With B3LYP-D4/C-PCM, we obtain for Si-Ge bond breaking by F⁻(aq) in SiGe modeled as a SiH2(OH)-GeH3 cluster (3 additional explicit water molecules, 1 M etchant, associative mechanism) (remark: this method missed its lab check; rough, as its top isn't a saddle; ωB97M-V's barriers for Ge and SiGe are far above those from measured etch rates) a Gibbs free energy increase at 25 °C between the two points that define the ωB97M-V barrier of 51.7 kJ mol⁻¹.
Calculations on O adatom on clean Cu(111) (coverage of 1.14 nm⁻²) with r2SCAN+rVV10 yield a d_min(O_ads-Cu_surf) of 1.87 Å.
Calculations on Heusler AlHfNi2 (Fm-3m) (monocrystalline with (110) top facet, current flow in the plane of that facet and normal to [1-10], zero surface specularity) with r2SCAN + a Boltzmann size-effect model (remark: not checked against measurements; its bulk resistivity comes from a calculation that missed its lab check) yield a ρ(295 K) of a square wire, w = h = 5 nm of 47.9 μΩ cm, a ρ(295 K) of a square wire, w = h = 10 nm of 43.4 μΩ cm and a ρ(295 K) of a square wire, w = h = 20 nm of 41.0 μΩ cm.
With ωB97X-D3(BJ), we obtain for gaseous Mg(SH)⁺ (singlet, cation of: (sulfanyl)magnesium) a mode 1 harmonic frequency (3 modes sorted low to high) of 505 cm⁻¹, a mode 2 harmonic frequency (3 modes sorted low to high) of 613 cm⁻¹ and a mode 3 harmonic frequency (3 modes sorted low to high) of 2718 cm⁻¹.
With binary-encounter-Bethe (BEB) theory on Hartree-Fock orbitals with an ωB97M-V threshold, we obtain for gaseous IrF2 (name: iridium difluoride) (remark: not checked against measurements; Hartree-Fock's electronic state may differ from DFT's) an electron-impact ionisation rate coefficient for Maxwellian electrons at kT = 2 eV of 7.7e-17 m³/s, an electron-impact ionisation rate coefficient for Maxwellian electrons at kT = 3 eV of 7.6e-16 m³/s, an electron-impact ionisation rate coefficient for Maxwellian electrons at kT = 5 eV of 6e-15 m³/s and an electron-impact ionisation rate coefficient for Maxwellian electrons at kT = 10 eV of 3.7e-14 m³/s.
With a collision-limit estimate on ωB97M-V//PBE0-D3(BJ), we obtain for the gas-phase reaction CrCl4 → CrCl3 + Cl (remark: not checked against measurements) a log10 k_∞ (s⁻¹), upper bound, 200 °C of -7.1, a log10 k_∞ (s⁻¹), upper bound, 300 °C of -2.8 and a log10 k_∞ (s⁻¹), upper bound, 400 °C of 0.1.
With HSE06, we obtain for interstitial Zn in As2Se3 (C2/m) (with the pure elements as reservoirs) (remark: a lower state may be missing; not checked against measurements) a defect formation energy E^f for a mid-gap Fermi level of -0.18 eV, an equilibrium charge state for a mid-gap Fermi level of 0.00 e, a defect formation energy of the +2 charge state for E_F at the valence band edge of -1.12 eV and a defect formation energy of the 0 charge state for E_F at the valence band edge of -0.18 eV.
Calculations on an O vacancy with added NH near the interface of amorphous HfO2 on amorphous In2O3 (1.3 Å into the amorphous In2O3 from interface 1) with HSE06 (remark: one site in one model; the glass itself may hold the carrier; the passivant doesn't stay bonded at the defect; includes a wider rearrangement of the stack; this method missed its lab check) yield a +4/0 trap level above the valence band edge of amorphous In2O3 of 1.89 eV.
With r2SCAN, we obtain for F_O in amorphous In-Zn oxide (In:Zn = 1:3) (at the oxygen position bound to zinc at 1.97, 1.99 and 2.06 Å and to indium at 2.22 Å before defect formation) (remark: a learned potential made the glass; not checked against measurements; one site in one model; in a larger cell the conduction band may take its electrons) a trap depth E_c − E_t (+/-) of -2.00 eV.
With r2SCAN, we obtain for tungsten at an interstitial site (W_{i}) in GaN (gallium(III) nitride) a distance between W and its nearest neighbor N in the +5 charge state of 1.79 Å, a distance between W and its nearest neighbor N in the +4 charge state of 1.79 Å, a distance between W and its nearest neighbor N in the +2 charge state of 1.97 Å and a distance between W and its nearest neighbor N in the 0 charge state of 2.03 Å.
Calculations on an H atom (neighbours Zn at 1.80 Å (which has 3 O), In at 1.92 Å (5 O); nearest O at 2.60 and 2.62 Å) at an O vacancy holding one H (charge +1; as H on metal; the missing O was bonded to 1 In, 1 Ga and 2 Zn; nearest metals Zn at 2.1 Å, Ga at 2.1 Å, In at 2.1 Å, Zn at 2.3 Å and Zn at 3.3 Å) in amorphous InGaZnO4 with LAK on r2SCAN geometries (remark: such values missed their lab check, which had only other elements; a learned potential made the glass) yield a C_Q(²H) of 0.050 MHz and an electric-field-gradient (EFG) asymmetry η of 0.29.
Calculations on substitutional N on the O site at the 180° (11-20) domain wall of LiNbO3 (R3c) (wall of Y type, charge -1, defect at (0.875, 0.25, 0.625) in the non-polar parent phase's rhombohedral cell, coverage of one defect per 82 Å² of wall) with PBEsol on r2SCAN+rVV10 geometries (remark: not checked against measurements; uncorrected for its images' field, which can attract the wall) yield a ΔE‡ of the domain-wall step through the defect, easier direction of 0.167 eV, an energy barrier for the domain wall to step through the defect in the harder direction of 0.168 eV, a largest overall uphill energy for the domain wall to get past the defect, easier of the two directions of 0.246 eV and a maximum cumulative energy rise as the domain wall passes the defect, harder direction of 0.248 eV.
With LAK on r2SCAN geometries, we obtain for an O atom (neighbours In at 2.21 Å (which has 6 O), In at 2.28 Å (6 O), In at 2.30 Å (5 O), In at 2.32 Å (4 O); 2.46 Å from the defect) at an O vacancy holding one H (charge 0; as H on metal; the missing O was bonded to 3 In; nearest metals In at 1.6 Å, In at 2.1 Å, In at 2.4 Å, In at 3.1 Å and In at 3.8 Å) in In2O3 in the amorphous state (remark: not checked against measurements; a learned potential made the glass; this form is never the stable one in HSE06) a one-third of the trace of the ¹⁷O hyperfine tensor of -43.5 MHz, a principal ¹⁷O hyperfine coupling constant of smallest magnitude of -33.4 MHz, a principal ¹⁷O hyperfine coupling constant of intermediate magnitude of -33.6 MHz and a principal ¹⁷O hyperfine coupling constant of largest magnitude of -63.5 MHz.
With r2SCAN, we obtain for InGaZnO4 (space group R3m) doped with 3.1×10²¹ cm⁻³ B on 25% of the Ga sites (crystal with Ga and Zn in separate layers, periodic array of neutral dopants, at the undoped r2SCAN lattice, site symmetry 3m) (remark: not checked against measurements) an average B nearest-neighbor distance of 1.866 Å, a shortest nearest-neighbour bond length at the boron atom of 1.465 Å, a d_max(B–NN) of 3.177 Å, a B displacement from the substitutional site of 0.34 Å, an average distance from the original host atom to its nearest neighbors before substitution of 1.932 Å and a direction-averaged linear strain of the lattice at zero stress of -0.779 %.
Calculations on amorphous In-Ga-O (In:Ga = 2:1) containing one interstitial N2 molecule (site beside a cavity, molecular N2 when q = 0, no metal–N bond at either end, n-type limit with E_F at the CBM, vs. N2 gas) with r2SCAN (remark: a learned potential made the glass; not checked against measurements; without dispersion; one site in one model) yield a formation energy at charge 0 of 0.90 eV.
With r2SCAN, we obtain for an ordered alloy with B substituting for 1 of 32 Si atoms in Si (silicon) (Fd-3m) (I-43m Si31B cell, zero net charge, [111] tensile loading, transverse and shear stresses relaxed) a lateral strain in the [1-10] direction at 1% elongation of -0.2 %, a lateral strain in the [1-10] direction at 2.5% elongation of -0.5 %, a lateral strain in the [1-10] direction at 5% elongation of -0.9 %, a lateral strain in the [1-10] direction at 7.5% elongation of -1.2 %, a lateral strain in the [1-10] direction at 10% elongation of -1.4 % and a lateral strain in the [1-10] direction at 12.5% elongation of -1.6 %.
Calculations on the reaction Rh(EtCp)(cod)(g) + 15 O2(g) → Rh(s) + 15 CO2(g) + 21/2 H2(g) (cod: 1,5-cyclooctadiene) with ωB97M(2) with measured sublimation enthalpies (remark: the same calculation in ωB97M-V missed its lab check) yield a reaction enthalpy ΔH at T = 298 K of -61.23 eV.
Calculations on HfO2 in the orthorhombic Pbcn structure with 6.25% Ce substitution on the cation sublattice (in-plane lattice fixed to the polar phase's (001) plane at -1% biaxial strain, most stable orientation of this phase, one Hf30Ce2O64 special quasirandom structure) with PBEsol (remark: not checked against measurements) yield a ΔE vs. polar Pca21 film of 55.8 meV per formula unit.
With ωB97M-V/SMD//B3LYP-D4, we obtain for the first transition state in the aqueous cleavage of the Si-O bond of Si(OH)3-OGe(OH)3 (a cluster model of SiGe's oxide) by HF (3 further explicit waters, etchant at 1 mol/L, associative path; at this point: Si-F forms and H transfer) a WBI of the Si–O bond to the leaving group of 0.69, an IAO charge on the central Si atom of 1.91 e, a partial charge on the leaving oxygen from intrinsic atomic orbital analysis of -0.97 e and a WBI(Si–F, forming) of 0.22.
Calculations on the gas-phase reaction CH2Cl2 → CHCl2 + H with PBE0-D3(BJ) yield a R(C-H_LG) in the reactant, LG = leaving group of 1.085 Å, a total Wiberg-Mayer bond index to the leaving ligand of 0.92, a relaxed bond stiffness (inverse compliance) of the bond being cleaved of 549 N/m, a Bader charge of the leaving ligand in the reactant of 0.09 e and an electronic dissociation energy to frozen fragments of 437 kJ mol⁻¹.
With optB88-vdW//rev-vdW-DF2, we obtain for CCHCHCHCHC* → CHCHCHC* + CHC* on Ru/Si-terminated RuSi(110) with the CsCl structure (remark: the same calculation in rev-vdW-DF2 missed its lab check) a forward activation barrier from the adsorbed reactant of 1.28 eV.
With r2SCAN+rVV10, we obtain for initially bare InP(110), after adsorbing 4.1 HBr per nm² (1.47 nm² cell) (remark: from a provisional projection) a mean Br-In ICOHP for added Br bonded to 1 In of -5.26 eV and an avg. Br-In bond order from ICOBI, added Br on 1 In of 0.87.
With r2SCAN+rVV10, we obtain for an unsupported (100) nanosheet comprising 6 cationic layers of orthorhombic Pca21-ZrO2 (bulk P along [001], NH-substituted surfaces (1 O replaced per 26 Å² on each)) (remark: not checked against measurements; sensitive to the arrangement of H; the k-mesh can miss a band edge) an E_vac − E_VBM averaged over both surfaces of 5.73 eV, an E_vac − E_CBM averaged over both faces of 2.64 eV and a calculated band gap (counting any surface states) of 3.1 eV.
With r2SCAN+rVV10//PBE0-D3(BJ), we obtain for the gas-phase reaction Al(C2H5)2(EtCp) → Al(C2H5)2 + EtCp (remark: not checked against measurements) a reaction enthalpy Δ_rH at T = 298 K of 315.6 kJ mol⁻¹.
With transition-state theory on rev-vdW-DF2//r2SCAN+rVV10, we obtain for bis(2,4-dimethylpentadienyl)ruthenium adsorbed on a full inhibitor layer of bis(dimethylamino)dimethylsilane (bound by SiMe2(NMe2)2 + H* → SiC4H12N* + C2H7N; 2.1 per nm²), less one molecule per cell, on a-SiO2 (4.1 OH/nm²) (in-plane cell area 1.45 nm², pressure of the gas 10 Pa) (remark: not checked against measurements; one patch of a glass that a learned potential made; the reference layer relaxed to a lower form; the slab has a lower form; with estimated vibrations) a log₁₀ of the equilibrium fractional surface coverage of the undissociated molecule at 250 °C, reactions excluded of -9.1.
With ωB97M-V//ωB97X-D3(BJ), we obtain for the gas-phase dissociative electron attachment e⁻ + SiPhF3 → SiPhF2 + F⁻ (remark: not checked against measurements) a reaction threshold energy from thermochemistry at 0 K of 3.69 eV.
Calculations on an O atom (bonded to 1 In and 3 Zn at 1.94 to 2.17 Å) in amorphous indium gallium zinc oxide with an atomic ratio of In:Ga:Zn = 1:3:2 (sample 1, generated by quenching, no defect introduced) with r2SCAN (remark: such values missed their lab check; a learned potential made the glass) yield a ¹⁷O C_Q of 1.46 MHz and an electric-field-gradient (EFG) asymmetry η of 0.36.
With HSE06 (partly with r2SCAN force constants) + T-matrix and Boltzmann transport, we obtain for zinc at an interstitial site (Zn_{i}) in GaP (gallium(III) phosphide) (defects of charge +2 at 1 × 10²⁰ cm⁻³, no scattering by free electrons or holes) (remark: the same calculation in r2SCAN missed its lab check on dopants that give free carriers; the defect's scattering is probably a little low) a lattice thermal conductivity at 300 K with defect scattering from force-constant changes only (defect mass neglected) of 63.1 W m⁻¹ K⁻¹.
With HSE06 (partly with r2SCAN force constants) + T-matrix, we obtain for boron at an interstitial site (B_{i}) in AlN (aluminum nitride) (q = +3) (remark: not checked against measurements; the defect's scattering is probably a little low; a weak resonance can come from the cell's size; from a small supercell, whose images affect the defect strongly) a resonant frequency of phonon–defect scattering of 5.0 THz.
Calculations on gaseous PbMe (name: methyllead) with binary-encounter-Bethe (BEB) theory on Hartree-Fock orbitals with an ωB97M-V threshold (remark: not checked against measurements; too low, as an outer core shell is left out) yield an electron-impact ionisation rate coefficient for Maxwellian electrons at kT = 2 eV of 1.4e-15 m³/s, an electron-impact ionisation rate coefficient for Maxwellian electrons at kT = 3 eV of 6.3e-15 m³/s, an electron-impact ionisation rate coefficient for Maxwellian electrons at kT = 5 eV of 2.5e-14 m³/s and an electron-impact ionisation rate coefficient for Maxwellian electrons at kT = 10 eV of 8.6e-14 m³/s.
Calculations on F in place of one Ir atom 3.8 Å below the Ir(100) surface with rev-vdW-DF2 (remark: the real surface reconstructs, unlike this one) yield a F z-coordinate relative to the top atoms of the clean slab (positive towards vacuum) of -3.36 Å, an off-centre displacement of the fluorine atom of 0.46 Å, a nearest F–Ir separation of 2.38 Å, a Bader effective charge of F of -0.64 e and a largest atomic displacement in the host lattice of 0.05 Å.
With PBEsol ΔSCF on r2SCAN+rVV10 geometries, we obtain for a surface Mo atom (bonded to 2 O and 10 Mo, and to O of the adsorbate; 1.1 Å below the adsorbate-free surface's top heavy atom) beside reacted Si(OEt)4 (split into C6H15O3Si (on Mo and O) and C2H5O (on Mo)) on (110) surface of molybdenum with a 2×1 superstructure of oxygen in threefold hollows at half-monolayer coverage (surface coverage 0.89 nm⁻²) (remark: its lab check passed, but had no case like this; other products may be lower) a Mo 3d5/2 core-level binding energy relative to E_F (calibrated against one experimental peak) of 228.36 eV and a XPS chemical shift of Mo 3d5/2 from the substrate component of 0.46 eV.